Calculated properties

NiAs-type CrSb [P63/mmc] was studied in GGA-PBE, where its total magnetic moment per atom equals 1.4 μB per atom. Measurements on MnNi3 (Pm-3m) find a saturation moment per atom of 1.02 μB (Cu3Au type (L1_2)). L12 MnNi3 [Pm-3m] was studied in GGA-PBEsol, where its total magnetic moment per atom equals 1.2 μB per atom. Within GGA-PBEsol, the (001) surface of B20 MnSi [P213] (9.0 Å film) is found to have a total magnetic moment per atom of 0.8 μB per atom. A sheet of VSnS4 [P2/m, monoclinic] (2-layer stack) was studied in PBE+D3(BJ), where its total magnetic moment per atom equals 0.1 μB per atom. Within PBE+D3(BJ), a sheet of VSn2S6 [C2/m, monoclinic] (number of layers: 1) is found to have a total magnetic moment per atom of 0.1 μB per atom. a (001)-oriented CoCu2 surface [I4/mmm, tetragonal] (t_film = 22.5 Å) was studied in WC, where its total magnetic moment per atom equals 0.5 μB per atom. L11 NiCu was studied in PW91, where its total magnetic moment per atom equals 0.1 μB per atom. A sheet of monoclinic chromium trichloride (2-layer stack) was studied in vdW-DF, where its total magnetic moment per atom equals 0.8 μB per atom. Within revPBE, PtFeNi6 [Fm-3m, cubic] is found to have a total magnetic moment per atom of 0.9 μB per atom. a (110)-oriented PtPdCo2 surface [Pmmm, orthorhombic] (t_film = 8.7 Å) was studied in RPBE, where its total magnetic moment per atom equals 1.2 μB per atom. Within GGA-PBE, a (100)-oriented Co3Pd surface [Imm2, orthorhombic] (t_film = 3.9 Å) is found to have a total magnetic moment per atom of 1.5 μB per atom. a (110)-oriented Fe2NiNO surface [I4mm, tetragonal] (t_film = 7.9 Å) was studied in DFT-LDA, where its total magnetic moment per atom equals 1.4 μB per atom. MoVS3Te [Pm, monoclinic] was studied in PBE+D3(BJ), where its total magnetic moment per atom equals 0.0 μB per atom. The (110) surface of Heusler MnRh2Sn [Fm-3m] (4.4 Å film) was studied in DFT-LDA, where its total magnetic moment per atom equals 1.1 μB per atom. Within r²SCAN, the (111) surface of CuRu3 [Pm-3m] (8.6 Å film) is found to have a total magnetic moment per atom of 0.6 μB per atom. magnesiochromite (magnesium chromite) was studied in GGA-PBE (remark: not the ground state), where its total magnetic moment per atom equals 0.9 μB per atom. As measured, Cu0.5Co0.5Fe2O4 (alloy, spinel, Fd-3m) has a saturation moment per atom of 0.34207 μB (powder, 298 K, room-temperature value, SQUID magnetometry). CoCuFe4O8 [F-43m, cubic] was studied in PBE+U, where its total magnetic moment per atom equals 1.6 μB per atom. The (0001) surface of Fe2O3 [R-3c] (8.9 Å film) was studied in GGA-PBEsol, where its total magnetic moment per atom equals 1.2 μB per atom. Within DFT-LDA, a sheet of FeI2 [P-3m1] (4 layers) (remark: not the ground state) is found to have a total magnetic moment per atom of 1.3 μB per atom. Within r²SCAN, L10 NiPd [P4/mmm, tetragonal] is found to have a total magnetic moment per atom of 0.6 μB per atom. Within r²SCAN, Co2AgCu [P1, triclinic] is found to have a total magnetic moment per atom of 0.9 μB per atom. Within SCAN, Mg2CdPr [Fm-3m, cubic] is found to have a total magnetic moment per atom of 0.7 μB per atom. The (110) surface of RuFe2Ni [P4/mmm] (4.2 Å film) was studied in GGA-PBE, where its total magnetic moment per atom equals 1.5 μB per atom. ReW3S6Se2 [P3m1, trigonal] was studied in HSE, where its total magnetic moment per atom equals 0.1 μB per atom. Within DFT-LDA, TiCrSb2 [P-3m1, trigonal] is found to have a total magnetic moment per atom of 0.5 μB per atom. a (100)-oriented CaCo2P2 surface [I4/mmm, tetragonal] (t_film = 7.6 Å) was studied in GGA-PBEsol, where its total magnetic moment per atom equals 0.0 μB per atom. A (0001) film of FeCo2 (approximately 12 Å thick, {111} in cubic notation, with platinum replacing the outermost cobalt) was studied in GGA-PBE, where its total magnetic moment per atom equals 1.5 μB per atom. Within GGA-PBE, AgIr [P4/mmm, tetragonal] (remark: doubtful) is found to have a total magnetic moment per atom of 0.3 μB per atom. The (10-10) surface of CrMnTe2 [P-3m1] (3.5 Å film) was studied in GGA-PBE, where its total magnetic moment per atom equals 2.0 μB per atom. Within GGA-PBE, the (010) surface of MnFe3 [Cmmm] (6.0 Å film) (remark: doubtful) is found to have a total magnetic moment per atom of 2.1 μB per atom. When Ni3Fe (Pm-3m) is measured, the saturation moment per atom is 1.2 μB (Cu3Au type, 0 K, ordered state). Within GGA-PBE, L12 Ni3Fe is found to have a total magnetic moment per atom of 1.2 μB per atom. Within r²SCAN, a (110)-oriented B2 iron rhodium surface [Pm-3m, cubic] (t_film = 8.4 Å) is found to have a total magnetic moment per atom of 2.2 μB per atom.